First-principles data

According to HSE06 on r2SCAN geometries, an O atom (neighbours Zn at 2.00 Å (which has 4 O), In at 2.09 Å (4 O), Zn at 2.11 Å (4 O), In at 2.30 Å (6 O); 2.69 Å from the defect) at an O vacancy (charge +2; the missing O was bonded to 2 In and 2 Zn; nearest metals Zn at 2.1 Å, In at 2.2 Å, In at 2.3 Å, Zn at 2.4 Å and Zn at 3.2 Å) in amorphous In-Ga-Zn oxide (In:Ga:Zn = 5:1:6) (remark: such values missed their lab check; a learned potential made the glass; the sign means little, as η is near 1) has a ¹⁷O NMR quadrupolar coupling parameter C_Q of 3.21 MHz and an electric field gradient asymmetry parameter of 0.87. According to HSE06 on r2SCAN geometries, an O atom (bonded to 2 Ga and 1 Zn at 1.85 to 2.02 Å) in amorphous ternary oxide containing gallium and zinc in a mole ratio of 2 to 1 (pristine, quenched model 6) (remark: such values missed their lab check; a learned potential made the glass) has a ¹⁷O NMR quadrupolar coupling parameter C_Q of 5.50 MHz.